Simulation summary

amorphous SiO2 bearing 4.1 OH groups per square nanometer, C atom (in a molecule with no bond to the surface; bonded to 3 H and C) of intact adsorbed EtSH, adsorption density 0.69 nm⁻² | HSE06 ΔSCF on r2SCAN+rVV10 geometries (remark: not checked against measurements; one small patch, and a learned potential made the glass; the surface is metastable, as it has a lower form) | C 1s core-level shift (CLS) with respect to carbon bonded to 3 H and one C in the free ethanethiol molecule -0.82 eV